DFT results

When ordered Ba0.75Ca0.25Br2 (P-43m) is calculated with r²SCAN+rVV10 (remark: without LO-TO splitting), the top optical phonon is 158 cm⁻¹.
When TlOCl (Pmmn) is calculated with r²SCAN+rVV10, the density-of-states mass of the electrons is 0.28 mₑ, the electron mass in the lightest direction is 0.24 mₑ, the electron mass in the heaviest direction is 0.35 mₑ, the electrons' distance to the next band at their edge is 2.51 eV, the density-of-states mass of the holes is 7.12 mₑ and the hole mass in the lightest direction is 0.93 mₑ.
We ran r²SCAN, from the optical spectrum on Pt2Si (I4/mmm) and found that its plasma energy of the free electrons is 7.42 eV.
We ran r²SCAN+rVV10 on KTl4Se2I (I4/mcm) and found that its net moment is 0.0 μB per atom.
When Ba4Cu7Ge3P13 (R3c) is calculated with r²SCAN, the volume is 19 Å³ per atom.
We ran r²SCAN+rVV10 on the yttrium zinc germanide Y2Zn6Ge3 (P-62m) and found that its net moment is 0.0 μB per atom.
When C15 Laves phase BaPd2 (Fd-3m) is calculated with r²SCAN, the width of the hyperbolic range of photon energy is 0.00 eV, the chroma C* is 5, the lightness L* is 77, the redness a* is 0.00, the yellowness b* is 5 and the least plasma energy over polarisations is 2.00 eV.
We ran r²SCAN on Pt2Ga intermetallic (Fm-3m) and found that its phonon-limited resistivity at 300 K along the best direction in r2SCAN is 4.00 μΩ cm, its ratio of the highest to the lowest resistivity by direction in r2SCAN is 1, its phonon-limited resistivity at 77 K by Ziman's formula in r2SCAN is 0.80 μΩ cm, its rise of the phonon-limited resistivity with temperature at 300 K in r2SCAN is 0.35 % per K, its Drude lifetime of the electrons at 300 K is 23.3 fs and its plasma energy in r2SCAN is 7.24 eV.